Calculated properties

DFT-r2SCAN gives LuAg2Si2 in I4/mmm a shear modulus of elasticity of 52 GPa and a tensile modulus of 136 GPa.
r2SCAN+U predicts that NiCoPt2O6 in R3 has a shear modulus of elasticity of 91 GPa and a tensile modulus of 240 GPa.